Task: estimate the r2SCAN meta-GGA result for a sheet of Fe2Ga2S5 [P63/mmc] (1 layer) (remark: not the ground state).
Answer: spin polarisation near the Fermi level -99.91 % and maximum atom-resolved spin moment 3.546 μ_B